Calculated properties

| Crystal | Symmetry | Case | Theory | Remark | Result |
|---|---|---|---|---|---|
| BaPb | Cmcm | (010) surface, 19.4 Å film | PW91 | doubtful: it includes the strain energy of another functional's geometry | surface energy per unit area 0.3 J m-2 |
| ordered Sn₀.₃₇₅Si₀.₃₇₅Ge₀.₂₅ | P1 | - | DFT-PBE | - | cell volume per atom 24 Å³ per atom |